Compound, Symmetry, Case, Method, Remark, Result
"dried amorphous SiO2 substrate with exposed, strained silicon sites and 1.4 × 10¹⁴ free OH groups per cm²", -, "surface Si atom (bonded to 4 O, and to C of the adsorbate; 1.0 Å below the adsorbate-free surface's top heavy atom) beside intact adsorbed AlMe3, coverage 0.69 per nm²", r²SCAN+rVV10, "one small patch, and a learned potential made the glass; the surface is metastable, as it has a lower form; partly dissociated, with a bond stretched by over 18%; at best metastable, as a reacted form is lower", shortest bond length Si-O 1.68 Å; longest bond length Si-O 1.87 Å; bond length Si-C (to the adsorbate) 1.91 Å
clean (111) facet of Cu, -, "reaction RuO4 → RuO3* + O* at a full inhibitor layer of (dimethylamino)dimethyl(octyl)silane (bound by SiMe2(nOct)(NMe2) → SiC12H28N* + ½ H2; 1.3 per nm²), 1.48 nm² cell", r²SCAN+rVV10, -, Bader charge of the reacting Ru atom at the transition state 1.54 e; Bader charge of the reacting O atom at the transition state -1.04 e
fully strained (unrelaxed in-plane) epitaxial Re layer on Al(111), -, 1 monolayer, r²SCAN+rVV10, -, work function 5.54 eV; shortest distance from the first layer to substrate Al 2.63 Å; magnitude of the top layer's Hirshfeld spin moment per atom 0.00 μB; top layer's d-band centre relative to the Fermi level -0.68 eV
gas-phase reaction InMe2(NHEt) → InMe2(NH2) + C2H4, -, -, r²SCAN-D4//PBE0-D3(BJ), not checked against measurements, reaction enthalpy at 298 K 69.1 kJ/mol
TiOsSi, "Ima2, no. 46", "r2SCAN structure, axes c < a < b", r²SCAN + spin-orbit coupling + Boltzmann transport with a constant mean free path, not checked against measurements, "transverse orbital magnetoresistance Δρ/ρ (averaged over three axes, with field times mean free path at 100 T nm) 2.0 %; transverse orbital magnetoresistance Δρ/ρ (averaged over three axes, with field times mean free path at 1000 T nm) 49 %; longitudinal orbital magnetoresistance Δρ/ρ (averaged over three axes, with field times mean free path at 100 T nm) 0.62 %; longitudinal orbital magnetoresistance Δρ/ρ (averaged over three axes, with field times mean free path at 1000 T nm) 13 %"
H⁺ release on reaction of aqueous [MoO2F2(OH)]⁻ with H2O to form [MoO3F2(H2O)]²⁻, -, -, PBE0-D3(BJ)/SMD//B3LYP-D4 with no outer waters and a literature proton hydration energy, the same calculation in ωB97M-V/SMD missed its lab check; the method's mean absolute error on like measurements is 4.1 log units, pKa at 25 °C 14.0
the reactant complex of the gas-phase ligand exchange TaF5 + SiH2Cl2 → TaClF4 + SiH2ClF, -, singlet, ωB97X-D3(BJ), -, Ta-F distance (bond that the reaction breaks) 1.90 Å; Ta-F Mayer bond order (bond that the reaction breaks) 0.92; Si-Cl distance (bond that the reaction breaks) 2.10 Å; Si-Cl Mayer bond order (bond that the reaction breaks) 0.95; Ta-Cl distance (bond that the reaction forms) 2.73 Å; Ta-Cl Mayer bond order (bond that the reaction forms) 0.31
diamond-cubic Ge, Fd-3m, "interstitial H, charge +1", DFT-PBEsol, "the host's gap nearly or wholly closes in this functional; rough, as an atom is too loosely held to be harmonic", on-site force constant of H (softest direction) 0.3 eV/Å²; on-site force constant of H (intermediate direction) 0.3 eV/Å²; on-site force constant of H (stiffest direction) 12.7 eV/Å²
aqueous cleavage of the Ge-O bond of GeH(GeH3)2-OH (a cluster model of germanium) by HF with H3O⁺, -, "3 further explicit waters, etchant at 1 mol/L, its parts already together, associative path", ωB97M-V/SMD//B3LYP-D4, this method missed its lab check, "Gibbs energy of the reactant complex relative to the separated reactants (25 °C) 6.3 kJ/mol; Gibbs energy of the intermediate relative to the separated reactants (adduct, 25 °C) 4.4 kJ/mol; Gibbs energy of the product complex relative to the separated reactants (25 °C) -6.4 kJ/mol"
CH3CH(C)CH3(ads) → CH3C(C)CH3(ads) + H(ads) on Al-terminated γ-TiAl(110), -, -, harmonic transition-state theory on optB88-vdW//rev-vdW-DF2, the same calculation in rev-vdW-DF2 missed its lab check on barriers, "log10 of the forward rate constant in s⁻¹ (200 °C) 5.7; log10 of the forward rate constant in s⁻¹ (300 °C) 7.1; log10 of the forward rate constant in s⁻¹ (400 °C) 8.0; log10 of the backward rate constant in s⁻¹ (300 °C, per site at unit coverages) 5.4"
hydroxylated monoclinic ZrO2(-111) with 4.5×10¹⁴ cm⁻² bridging OH groups, -, "reaction O-HfCl3* + H2O → O-HfCl2(OH)* + HCl (co-reactant's ligand exchange; following O-H* + HfCl4 → O-HfCl3* + HCl; the grafted Hf is bonded to two O and one OH of the surface), 1.33 nm² cell", HSE06-D3(BJ)//r²SCAN+rVV10, r2SCAN+rVV10 missed its lab check on barriers; a higher saddle may lie on the way; a lower path may exist; the barrier may be largely the molecule's release from another site; the products lie above the transition state; the saddle covers only part of the step, "activation barrier (from the adsorbed state) 1.17 eV; transition-state energy (relative to the separated reactants) -0.19 eV; overall barrier (largest rise from any state to a later one, desorption included) 1.93 eV"
α-Si3N4, P31c, "Re on Si's site, on the 6c site with 4 N neighbours at a mean 1.74 Å", DD-RSH-CAM, the carriers may be the host's own; a charge may not be stable, lowest stable charge -5 e
a-Al2O3 slab with 7.2 surface OH per nm², -, "MoF6 adsorbed on a full inhibitor layer of (dimethylamino)trimethylsilane (bound by SiMe3(NMe2) + H* → SiC3H9* + C2H7N; 2.7 per nm²), less one molecule per cell,, 1.11 nm² cell, gas at 10 Pa", transition-state theory on optB88-vdW//r²SCAN+rVV10, not checked against measurements; one patch of a glass that a learned potential made; the slab has a lower form; with estimated vibrations, "log10 of the equilibrium fractional coverage by the intact molecule, ignoring reactions (400 °C) -6.8"
CdI2-type hafnium disulfide, -, Mg on the Hf site, DD-RSH-CAM, a further charge may be stable, highest stable charge 0.00 e; lowest stable charge -2 e
Ge-doped zinc-blende Al0.75Sc0.25N (12.5% of cation sites) with 4.17% compensating cation vacancies, -, "stress-free, one quasi-random Al28Sc12Ge6N48 cell", DFT-r2SCAN, not checked against measurements, lattice constant a 4.515 Å
clean Si(111)-2×2 with adatoms, -, "reaction BCl3(g) → BCl2* + Cl* (dissociative adsorption; BCl2 goes to the Si rest atom and Cl to the Si adatom) at an adatom and the nearest rest atom (bare Si and bare Si), 1.54 nm² cell", r²SCAN+rVV10, -, "change in the cell's outward dipole (at the transition state, from the surface before the step) -0.40 e Å; Hirshfeld charge of the reacting B atom (at the transition state) 0.03 e; Hirshfeld charge of the reacting Cl atom (at the transition state) -0.08 e; change in the cell's outward dipole (with the products adsorbed, from the surface before the step) -0.10 e Å"
gas-phase reaction AsI3 + H2O → AsI2(OH) + HI, -, -, transition-state theory on PBE0-D3(BJ), not checked against measurements; the barrier from the reactants' complex may be much higher, log10 of the rate per molecule in s⁻¹ under 100 Pa of the co-reactant (200 °C) -4.9; log10 of the rate per molecule in s⁻¹ under 100 Pa of the co-reactant (300 °C) -3.6; log10 of the rate per molecule in s⁻¹ under 100 Pa of the co-reactant (400 °C) -2.6
gas-phase reaction SiI3OH → SiI2O + HI, -, -, r²SCAN+rVV10//PBE0-D3(BJ), the same calculation in ωB97M-V missed its lab check on main-group barriers; the saddle lies below the separated products, activation enthalpy at 298 K (one step) 213.4 kJ/mol
"cubic TaN(100) from a bare start, with 5.2 N per nm² substituted, each by 3 F", -, 0.77 nm² cell, r²SCAN+rVV10, "a rebuilt layer, which a real surface needn't reach; from a provisional projection; r2SCAN+rVV10's magnetism here may be an artefact; the slab may be too thin; the starting surface has a lower form", mean ICOHP of the intact back bonds to N before the modification (lifted surface Ta bonded to 1 F of the added atoms) -3.18 eV; mean ICOHP of the intact back bonds to N after the modification (lifted surface Ta bonded to 1 F of the added atoms) -4.14 eV
heterobilayer with WS2 on top of polar CuBiP2S6, -, "2×2 on 1×1 cells, the polar layer strained to fit, the polar layer's dipole away from WS2, which lies on its side without the Cu", HSE06-D3(BJ) on r²SCAN+rVV10 geometries, not checked against measurements, electrostatic potential step (vacuum above minus below) -0.291 V
gaseous WOS⁻, -, "quartet, anion of: oxosulfidotungsten", r²SCAN-D4//ωB97X-D3(BJ), "the doublet is spin-contaminated, so the true gap may differ much", electronic energy of the doublet relative to the quartet 0.07 eV
non-crystalline HfO2, -, one He atom, transition-state theory on r²SCAN on r²SCAN+rVV10 geometries, "not checked against measurements; a learned potential made the glass; uncertain by an order of magnitude or more; a real film may be far more permeable; in some cells the top is approximate, as no saddle converged", "log10 of the permeability in mol/(m s Pa) (dilute gas, 25 °C, median over 5 cells) -48.3; log10 of the permeability in mol/(m s Pa) (dilute gas, 200 °C, median over 5 cells) -35.4; log10 of the permeability in mol/(m s Pa) (dilute gas, 400 °C, median over 5 cells) -28.9"
a-TiO2 slab with 4.1 surface OH per nm², -, "reaction O-H* + HfCl4 → O-HfCl3* + HCl at a full inhibitor layer of aniline (bound by aniline + OH* → C6H6N* + H2O; 2.7 per nm²), 1.46 nm² cell, gas at 10 Pa", transition-state theory on r²SCAN+rVV10, not checked against measurements; one patch of a glass that a learned potential made; with estimated vibrations, log10 of the prefactor of desorption of the gaseous product in s⁻¹ (250 °C) 15.8
SiH3(NMe2) adsorbed on bare Pd(111), -, "coverage 0.95 per nm², reacted: split into SiC2H7N (on Pd) and 2 × H (on Pd), 2 Si-H bonds opened", r²SCAN+rVV10, -, nonlocal dispersion term of the adsorption energy -0.48 eV
gas-phase dissociative electron attachment e⁻ + HfCl3(SMe) → HfCl2(SMe) + Cl⁻, -, -, r²SCAN-D4//ωB97X-D3(BJ), not checked against measurements, thermochemical threshold energy at 0 K 1.75 eV
wurtzite AlN with 8.33% Zn and 8.33% Ti on the cation sublattice, -, "stress-free, one quasi-random Al40Zn4Ti4N48 cell", DFT-r2SCAN, the same calculation in r2SCAN+rVV10 missed its lab check, electromechanical coupling kt² 7.7 %
amorphous InGaZnO4 (a-InGaZnO4), -, "O atom (bonded to 1 In and 2 Ga; 2.55 Å from the defect) at an O vacancy holding one H (charge -1; as H on metal; the missing O was bonded to 3 In and 1 Ga; nearest metals In at 1.6 Å, In at 1.8 Å, In at 2.2 Å, Zn at 3.5 Å and Ga at 3.6 Å)", HSE06 on r²SCAN geometries, "such values missed their lab check; a learned potential made the glass; metals trap two of the electrons, and in HSE06 such forms are almost never as stable as charge +1; the sign means little, as η is near 1", quadrupole coupling C_Q of ¹⁷O 5.04 MHz
2H-molybdenum disulfide, -, "C on the S site neighboring Cl on the S site, 2H polytype, at the measured lattice, charge -1, C3v symmetry, local vibrational mode: the 2nd highest of 2", DFT-r2SCAN, -, "share of the mode's kinetic energy (on the defect's C) 0.89; share of the mode's kinetic energy (on a Mo 1.99 Å from the defect's C, the highest in share of 3 such) 0.03; share of the mode's kinetic energy (on a Mo 1.99 Å from the defect's C, the 2nd highest in share of 3 such) 0.03; share of the mode's kinetic energy (on a Mo 1.99 Å from the defect's C, the 3rd highest in share of 3 such) 0.03; share of the mode's kinetic energy (on a nearby Cl) 0.03; angle of the motion from the c axis (for the defect's C) 1 degrees"
"4H-SiC(0001), with one H on each top Si atom, after adsorbing 6.1 H per nm²", -, "removal of one surface atom as CH4(g), 0.98 nm² cell", RPBE//r²SCAN+rVV10, "not checked against measurements; a rebuilt layer, which a real surface needn't reach; an upper bound; on the hexagonally stacked one of this polytype's two terraces", "removal energy (at the easiest site found, with any ligands taken from the surface) 2.33 eV"
GaP (gallium phosphide), -, Zn on the Ga site, DFT-HSE06, -, "distance from the Zn atom to its nearest neighbour, P (charge -1) 2.35 Å; displacement of the Zn atom from the lattice site (charge -1) 0.00 Å"
amorphous 2:1:1 indium-gallium-zinc oxide, -, "O atom (bonded to 2 In and 1 Ga; 2.98 Å from the defect) at an O vacancy holding one H (charge -1; as H on metal; the missing O was bonded to 3 In and 1 Zn; nearest metals Zn at 1.8 Å, In at 2.2 Å, In at 2.7 Å, In at 2.8 Å and In at 3.4 Å)", DFT-r2SCAN, "such values missed their lab check; a learned potential made the glass; it may ionize in a larger cell; metals trap two of the electrons, and in HSE06 such forms are almost never as stable as charge +1", quadrupole coupling C_Q of ¹⁷O 4.87 MHz; field-gradient asymmetry η 0.09
the gas-phase insertion SiH(N(CH3)2)3 + SiH2 → CH3N(CH3)Si(N(CH3)2)(SiH3)N(CH3)CH3, -, -, r²SCAN-D4//ωB97X-D3(BJ), -, reaction enthalpy at 298 K -243.6 kJ/mol